DFT results

| Crystal | Symmetry | Case | Method | Remark | Result |
|---|---|---|---|---|---|
| amorphous mixed oxide of indium, gallium and zinc in the atomic proportions 1:4:1 | - | In atom (bonded to 5 O; 3.36 Å from the defect) at interstitial H (charge -1; as a hydroxyl; nearest metals Zn at 2.4 Å, Ga at 2.5 Å, Zn at 2.6 Å, Ga at 2.6 Å and In at 3.1 Å) | HSE06 on r²SCAN geometries | such values missed their lab check, which had only other elements; a learned potential made the glass; metals trap two of the electrons, and in HSE06 such forms are almost never as stable as charge +1; includes a lasting rearrangement of the glass | ¹¹⁵In C_Q -193 MHz |
| gas-phase dissociation SbH(iPr)2 → SbH(iPr) + iPr | - | - | r²SCAN-D4//ωB97X-D3(BJ) | not checked against measurements | bond cleavage energy at 0 K 1.91 eV |
| pseudomorphic Al0.25Ga0.75N/GaN(0001) | - | Ga atom (bonded to 3 N at 1.93 to 1.94 Å; 2.0 Å from the defect's centre; 3.6 Å into the GaN from the interface at the Ga face (0001) of GaN) at an N vacancy (charge +1; 4.2 Å into the GaN from the interface at the Ga face (0001) of GaN) in a stack | HSE | one small model of the interface; the alloy is an ordered stand-in | IAO partial charge on Ga in the ground state 0.69 e |
| amorphous InGaO_x (In/Ga = 1/1) | - | O atom (bonded to 2 In and 1 Ga; 2.74 Å from the defect) at an O vacancy holding one H (charge -1; as H on metal; the missing O was bonded to 4 In; nearest metals In at 2.0 Å, In at 2.1 Å, In at 2.3 Å, In at 2.4 Å and In at 3.8 Å) | r²SCAN | not checked against measurements; a learned potential made the glass; it may ionize in a larger cell; metals trap two of the electrons, and in HSE06 such forms are almost never as stable as charge +1; without the cell's charged background, about 0.2 eV higher per unit of positive charge; with the core hole its sign may differ | initial-state ΔBE(O 1s) vs. the O mean in the defect-free film -0.48 eV; initial-state O 1s core-level binding energy shift relative to the same atom in the defect-free structure -0.07 eV |
| 4H-silicon carbide | - | defect pair of a vanadium-on-Si substitution and a C self-interstitial, 4H polytype, charge +1, spin 1, on the quasi-cubic site of Si, about C3v symmetry, nucleus: C with 3 Si at 1.85 to 1.86 Å and 1 V at 1.97 Å, 1.97 Å from the atom with the most spin, mean of 3 alike | HSE | the ground state is unsure | smallest-magnitude principal value of the ¹³C hyperfine tensor 4.57 MHz; A(¹³C) principal value (second largest in magnitude) -6.00 MHz; largest-magnitude principal component of the carbon-13 HFC tensor -7.56 MHz; core contribution to A_iso(¹³C) -3.17 MHz |
| low-cristobalite SiO2 (101) facet terminated by single silanols at 4.9/nm² | - | C atom (in C6H13O3V; bonded to 3 H and C; C-C 1.49 Å; one of 2 alike) of the adsorbed product of the step O-VO(OiPr)2* + H → O-VO(OiPr)(OCMe2)* + H2 (earlier: VO(OiPr)3 binds at O-H and loses OiPr as iPrOH), coverage 0.61 per nm² | r²SCAN on r²SCAN+rVV10 geometries | the product may have lower forms | ground-state QTAIM charge of C -0.03 e; range of initial-state C 1s core-level shifts among like atoms (max − min) 0.16 eV |
| the aqueous cleavage of the Ge-Ge bond of GeH(GeH3)(OH)-GeH3 (a cluster model of germanium) by NH2O⁻ | - | 3 further explicit waters, etchant at 1 mol/L, associative path | ωB97M-V/SMD//B3LYP-D4 | this method missed its lab check; ωB97M-V's barriers for Ge and SiGe are far above those from measured etch rates | largest free energy barrier at 25 °C measured from the reactants or any preceding minimum 72.9 kJ/mol; log10 of the pseudo-first-order Eyring rate constant per bond in s⁻¹ at 25 °C and 1 mol/L etchant 0.0; log k2 (Eyring, per bond, k2 in M⁻¹ s⁻¹, 25 °C, infinite dilution) 0.0 |
| gallium on the silicon site near the interface of SiO2 on polar-face GaN | - | 2.0 Å into the amorphous SiO2 from interface 1, the Ga face, (0001), of GaN against SiO2, at a site bonded to 4 O, Fermi level at the VBM of GaN, against α-Ga and Si | HISS | one site in one model; a hybrid's energy for a metal is a doubtful reference; not checked against measurements | ΔEf, charge state +1 4.82 eV; ΔEf, charge state 0 5.59 eV; ΔEf, charge state -1 6.96 eV |
| amorphous InGaZnO4 (cooled at 3 K/ps) | - | In atom (with a share of the trapped electrons; neighbours O at 2.22, 2.22, 2.25, 2.50 and 2.58 Å; nearest metal In at 2.86 Å; 1.9 Å from the defect) at an O vacancy (charge 0; the missing O was bonded to 2 In and 2 Zn; nearest metals In at 1.9 Å, In at 1.9 Å, Zn at 2.2 Å, Zn at 2.3 Å and Ga at 3.4 Å) | r²SCAN | not checked against measurements; a learned potential made the glass; with the core hole its sign may differ | initial-state ΔBE(In 1s) vs. the In mean in the defect-free film 0.90 eV; initial-state In 1s core-level binding energy shift relative to the same atom in the defect-free structure 0.56 eV |
| RuAl(110) with 9.0 F per square nanometre adsorbed on its terrace | - | etch step *RuF4 + *F → RuF5(g) (the Ru is an adatom, and takes F from the terrace), 1.00 nm² cell | r²SCAN+rVV10 | other bonds change too; r2SCAN+rVV10's magnetism here may be an artefact; the initial surface has a lower form; the open-shell product is less sure | ZPVE correction to the reaction energy to the isolated products -0.04 eV |
| amorphous InGaO_x (In/Ga = 2/1) | - | O atom (bonded to 3 In and 1 Ga at 1.88 to 2.55 Å), defect-free, quenched sample 7 | HSE06 on r²SCAN geometries | such values missed their lab check; a learned potential made the glass | oxygen-17 quadrupolar coupling C_Q -2.97 MHz |
| bixbyite In2O3 | Ia-3 | C on O's site next to interstitial H, net spin 0 μB at charge +3 and 1 μB at charge +2, in a metastable form at charge +3 | DD-r²SCAN | it has rearranged away from the named sites; one charge is never the lowest (negative U); such values missed their lab check | vertical PL energy, conduction band electron captured by the defect at q = +3 0.44 eV; vertical photoionisation energy for electron release from charge state +2 3.05 eV |
| amorphous mixed oxide of indium, gallium and zinc in the atomic proportions 2:1:3 | - | In atom (neighbours O at 2.07, 2.07, 2.12, 2.13 and 2.19 Å; nearest metal Zn at 2.92 Å; 2.51 Å from the defect) at interstitial H (charge +1; as a hydroxyl; nearest metals Ga at 2.5 Å, In at 2.5 Å, Ga at 2.8 Å, Zn at 2.9 Å and In at 2.9 Å) | r²SCAN | such values missed their lab check, which had only other elements; a learned potential made the glass | ¹¹⁵In C_Q 269 MHz; asymmetry ηQ of the quadrupole coupling tensor 0.19 |
| amorphous mixed oxide of indium, gallium and zinc in the atomic proportions 3:1:2 | - | Zn atom (bonded to 4 O; 2.97 Å from the defect) at an O vacancy (charge 0; the missing O was bonded to 3 In and 1 Ga; nearest metals In at 1.5 Å, Ga at 1.8 Å, In at 2.3 Å, In at 2.4 Å and Zn at 3.0 Å) | HSE06 on r²SCAN geometries | such values missed their lab check; a learned potential made the glass; it may ionize in a larger cell | C_Q (e²qQ/h) of ⁶⁷Zn 27.1 MHz |
| cubic platinum (Pt) | Fm-3m, #225 | substitutional Mn on the Pt site at the maximum of the generalized stacking fault energy (GSFE) curve for 1/6[11-2] slip on the (111) plane | r²SCAN | - | μ(Mn) at the nearest site to the fault plane 4.05 Bohr magnetons; μ(Mn) far from the fault 4.01 Bohr magnetons |
| amorphous GaZnO_x (Ga/Zn = 5/1) | - | Ga atom (bonded to 4 O at 1.81 to 1.86 Å) (the 3rd highest in coupling of 3 such), defect-free, quenched sample 8 | r²SCAN | such values missed their lab check; a learned potential made the glass | NQCC C_Q for Ga-71 -9.6 MHz; asymmetry ηQ of the quadrupole coupling tensor 0.85 |
| fluorite ceria | - | Sc_{Ce} defect, net spin 2 μB at charge +1 and 1 μB at charge 0 | r²SCAN | the same atoms are lower as another defect; such values missed their lab check | effective mode energy in charge state +1, one-dimensional +1/0 configuration coordinate 25 meV; relaxation energy in charge state 0, from the equilibrium geometry of charge state +1 0.97 eV; S (q = 0, from the q = +1 geometry) 28; effective mode energy in charge state 0, one-dimensional +1/0 configuration coordinate 31 meV |
| amorphous mixed oxide of indium, gallium and zinc in the atomic proportions 4:1:1 | - | H atom (neighbours Ga at 1.55 Å (which has 4 O); nearest O at 2.47 and 2.57 Å) at interstitial H (charge -1; as H on metal; nearest metals Ga at 1.6 Å, In at 2.8 Å, In at 3.1 Å, In at 3.3 Å and Ga at 3.3 Å) | LAK on r²SCAN geometries | such values missed their lab check, which had only other elements; a learned potential made the glass; usually not the lowest form at this charge | C_Q(²H) 0.083 MHz; asymmetry ηQ of the quadrupole coupling tensor 0.04 |
| amorphous In-Ga-Zn oxide (In:Ga:Zn = 1:3:6) | - | O atom (neighbours Ga at 1.94 Å (which has 5 O), Zn at 2.04 Å (4 O), Zn at 2.19 Å (4 O), Zn at 2.22 Å (5 O)), defect-free, quenched sample 5, 1 eV broadening, energy scale calibrated to ZnO's measured peak | r²SCAN with half a core hole | not checked against measurements; a learned potential made the glass | X-ray absorption cross-section σ at O K-edge peak 1 of 3 1.35 Mb; oxygen K-edge photoabsorption cross section at peak 2 of 3 0.95 Mb; σ_peak (O K-edge XAS, peak 3 of 3) 0.55 Mb |
| cubic tantalum (Ta) | Im-3m, #229 | interstitial He diffusion, under 1 bar of He, as if the solution stayed dilute and no compound formed | r²SCAN+rVV10 + harmonic transition-state theory on rescaled r²SCAN geometries and vibrations | not checked against measurements; rough, as the barrier is comparable to kT | log₁₀ of the permeability Φ (atoms m⁻¹ s⁻¹) at 100 °C -31.2; log₁₀ of the permeability Φ (atoms m⁻¹ s⁻¹) at 400 °C -10.1; log₁₀ of the permeability Φ (atoms m⁻¹ s⁻¹) at 800 °C -0.3 |
| WZ-ZnO(10-10) (clean surface + 11.9 H_ads per nm²) | - | 1.34 nm² cell | r²SCAN+rVV10 | a rebuilt layer, which a real surface needn't reach | broken backbonds per supercell 13 |
| rutile tin dioxide | P4_2/mnm, #136 | Al_{Sn} defect, neutral, 1 unpaired electron, 1e20 defects/cm³, 300 K, relaxation-time approximation | r²SCAN + T-matrix and Boltzmann transport | this method missed its lab check; leaves out scattering by the defect's spin or reorientation; sensitive to a small gap between the defect's levels | phonon frequency at 50% cumulative lattice thermal conductivity 2.5 THz; cutoff phonon mean free path for 50% accumulation of κ_lat 79 nm |
| zinc-blende gallium arsenide | - | Te_{As}–Zn_{Ga} complex, charge 0 | r²SCAN | such values missed their lab check, which had only other elements; one k-point can split like atoms by about 0.3 eV | mean initial-state Ga 2p binding energy shift of 3 atoms at 3.4 Å from the defect centre, relative to the pristine crystal 0.21 eV; mean initial-state Ga 2p binding energy shift of 5 atoms at 4.2 Å from the defect centre, relative to the pristine crystal -0.06 eV; mean initial-state Ga 2p binding energy shift of 3 atoms at 5.0 Å from the defect centre, relative to the pristine crystal -0.12 eV |
| amorphous mixed oxide of indium, gallium and zinc in the atomic proportions 1:2:1 | - | O atom (bonded to 2 In and 1 Ga; 3.12 Å from the defect) at an O vacancy holding one H (charge -1; as H on metal; the missing O was bonded to 2 In and 1 Ga; nearest metals Zn at 1.6 Å, Ga at 1.7 Å, In at 2.3 Å, In at 2.5 Å and In at 3.7 Å) | LAK on r²SCAN geometries | such values missed their lab check; a learned potential made the glass; metals trap two of the electrons, and in HSE06 such forms are almost never as stable as charge +1 | oxygen-17 quadrupolar coupling C_Q 4.83 MHz |
| silicon (100) surface in the 2×1 reconstruction with one hydrogen atom bonded to each dimer atom | - | Mo atom (bonded to O and 4 Cl) of intact adsorbed MoOCl4, coverage 0.85 per nm² | HSE06 ΔSCF on r²SCAN+rVV10 geometries | its lab check passed, but had no case like this; partly dissociated, with a bond stretched by over 18%; its calibration, in a metal, may not carry over; at best metastable, as a reacted form is lower; a bond of the surface opens; less sure, as electrons probably drifted into a level that the hole pulls down; about the mean of a spin-split line; functionals disagree widely; less sure for a transition metal in a compound | Mo 3d5/2 BE (vs. E_vac of the adsorbate-free surface, one-point calibration to experiment) 235.79 eV |
| wurtzite aluminum nitride | - | Zn_{Al}–Zr_{Al} complex, charge -1, spin 1/2, about Cs symmetry, nucleus: Al with 4 N at 1.86 to 1.91 Å, 3.32 Å from the atom with the most spin, mean of 2 alike | DD-PBE0 on HSE06 geometries | the isotropic part lacks core polarization | a_iso(²⁷Al) 11.7 MHz; axial part b of the aluminum-27 hyperfine interaction (A∥ = A_iso + 2b) 1.18 MHz |
| P-4m2 phase of InAlP2 with carbon substituted for 6.25% of its aluminum atoms (6.8×10²⁰ dopants per cm³) | - | ordered alloy, periodic array of neutral dopants, at the undoped r2SCAN lattice, site symmetry m, no spin-orbit coupling | TASK on r²SCAN geometries | not checked against measurements; another form is close in energy, and other methods may prefer it; one dopant per cell can't show mixed charge states | number of free carriers per dopant atom in the host bands 0.00 |
| O vacancy near the a-HfO2/monolayer-WSe2 interface | - | 6.3 Å into the amorphous HfO2 from interface 1, at a site bonded to 3 Hf | TASK | one site in one model; one charge is only metastable; the same calculation in HSE06 missed its lab check | trap level Et(+1/0) measured from EV of the WSe2 monolayer 2.26 eV |
| cubic tantalum carbide (TaC) | Fm-3m, #225 | Nb_{Ta} defect | PBEsol on r²SCAN geometries | not checked against measurements | solution energy of Nb relative to bulk Nb and bulk Ta 0.07 eV |
| reaction N2H4* → 2 NH2* on Ir(111) precovered with 2.5 Me-amd per nm² | - | 1.61 nm² cell, Me-amd: N,N'-dimethylacetamidinate | harmonic transition-state theory on r²SCAN+rVV10//rev-vdW-DF2 | the same calculation in rev-vdW-DF2 missed its lab check on clean surfaces' barriers; any barrier to entering the layer is left out | log10 of the reactive sticking probability at 300 °C, assuming no blocking by the layer 0.0 |
| HfSiO4 | I41/amd | Si on Hf's site next to Ti on Hf's site, charge -1, spin 1/2, about Cs symmetry, nucleus: Hf with 8 O at 2.13 to 2.33 Å, 3.47 Å from the atom with the most spin | r²SCAN on HSE06 geometries | - | N↑ − N↓ in the atom's Voronoi cell 0.004 electrons |
| tetragonal Ru2Al3 intermetallic | I4/mmm, #139 | freestanding 0.44-nm-diameter nanowire oriented along the [110] direction, 5 atoms per repeat, as Al3Ru2, 300 K, current along the wire | RPBE on rescaled r²SCAN geometries | not checked against measurements; functionals differ widely on its moments; its moments gain little, and may vanish with more k-points | ballistic conductance Gb with EF shifted by -0.2 eV 2.38 G₀; ballistic conductance Gb with EF shifted by -0.1 eV 1.43 G₀; ballistic conductance Gb with EF shifted by +0.1 eV 1.50 G₀; ballistic conductance Gb with EF shifted by +0.2 eV 1.44 G₀ |